Computed values

ZrHfSiGe (Pmmm), on the lattice of ZrTiSiGe by GGA-PBEsol → density of states within about 0.2 eV of the Fermi level 0.397 states/eV per atom, mean Fermi velocity 5.096 10⁵ m/s
BaZnVO4 (I4mm), 2.5 GPa by DFT-LDA → lattice constant a 3.755 Å, lattice constant c 13.01 Å, density 5.749 g/cm³, mean distance to the nearest neighbour 1.997 Å, shortest distance from Zn to its first shell of neighbours 2.222 Å, longest distance from Zn to its first shell of neighbours 2.222 Å
NiSnNb2O8 (C2/m), +0.5% equibiaxial strain in (001) by PET-OMat-S (machine-learned potential) → volume 14.3 Å³/atom
In3GaSe3S (P3m1) by vdW-DF-cx → hole mass (harmonic mean over directions) 0.118 m_e
In2AsP (P-4m2), -1.2% equibiaxial strain in (001) by GGA-PBEsol → strain normal to the (001) plane 1.318 %
WPb2 (P6222), -2% biaxial strain in the (0001) plane by EAM (force field) → volume 25.3 Å³/atom
MnZn2O3 (Immm) by PBE+U → net moment 0.00 μB/atom
HfTiSe4 (P-4m2) by GGA-PBE → volume 22.8 Å³/atom
NiPt3Si4 (I4mm) by GGA-PBEsol → calculated band gap 0.00 eV
SiSn (Pmma), -1% uniaxial strain along [010] by DFT-LDA → volume 26.0 Å³/atom
Tl2InGaSe4 (I-42m), +4.5% uniaxial strain parallel to [001] by GW (G0W0 from PBE) → calculated smallest direct gap 1.536 eV
MgCdSSe (P3m1), +1.2% uniaxial strain parallel to [11-20] by PBEsol+D3(BJ) → calculated band gap 1.57 eV
ZnSiO3 (Imm2) by GLLB-SC → hole mass (harmonic mean over directions) 1.093 m_e
cubic perovskite lead metastannate (Pm-3m), 5 GPa by SevenNet-l3i5 (machine-learned potential) → longitudinal speed of sound in a polycrystal 5.437 km/s, transverse speed of sound in a polycrystal 3.044 km/s, elastic Debye temperature 422.9 K
Mo4SSeTe6 (P3m1), +0.8% biaxial strain in the (0001) plane by rev-vdW-DF2 → energy relative to the unstrained cell 1.475 meV/atom, mean in-plane stress, positive in tension 1.281 GPa
Ba2TiRuO6 (P4/mmm), -3% (001) biaxial strain, out-of-plane dimension fixed by GGA-PBEsol → net moment 0.00 μB/atom